At the LAK on r²SCAN geometries level, an O atom (bonded to 2 In and 1 Ga; 2.86 Å from the defect) at an O vacancy (charge 0; the missing O was bonded to 2 Ga and 1 Zn; nearest metals Ga at 1.1 Å, Zn at 2.1 Å, Ga at 2.8 Å, Ga at 3.0 Å and Ga at 3.2 Å) in amorphous InGaZnO4 (remark: such values missed their lab check; a learned potential made the glass) shows a C_Q (e²qQ/h) of ¹⁷O of 4.88 MHz.